Simulation summary

We ran HSE06 on a pair made of a missing oxygen atom and a magnesium-for-aluminum substitution in alpha-aluminum oxide (space group R3̄c) (charge 0, spin 1/2, about C1 symmetry, nucleus: O with 4 Al at 1.87 to 1.98 Å, 3.26 Å from the atom with the most spin) and found that its integrated p spin density inside the atomic PAW sphere is 0.024 electrons.
When a pair made of hydrogen at an interstitial site and a silicon-for-hafnium substitution in monoclinic hafnia (charge 0, spin 1/2, about C1 symmetry, nucleus: O with 1 H at 1.00 Å and 3 Hf at 2.16 to 2.23 Å, 2.89 Å from the atom with the most spin) is calculated with HSE06 (remark: this charge is never the stable one), the integrated p spin density inside the atomic PAW sphere is 0.073 electrons.